DFT results

[r2SCAN+rVV10] free-standing (100) slab of tetragonal (P42/nmc) Hf0.5Zr0.5O2 with 8 cation layers, indexing cell: 3.6 × 3.6 × 5.2 Å, cation order: alternating Hf/Zr planes, adsorbates: none (remark: the same calculation in HSE06 missed its lab check; it may have no barrier to the lower form; only metastable; the k-mesh can miss a band edge): average bulk-referenced IP of the two surfaces = 7.23 eV